DFT (r2SCAN) predicts that TiNiAl (space group Cmcm) has a shear modulus of elasticity of 87 GPa and an E-modulus of 218 GPa.
DFT (r2SCAN) gives NiCuAl3 (space group P3m1) a shear modulus of elasticity of 95 GPa and an E-modulus of 229 GPa.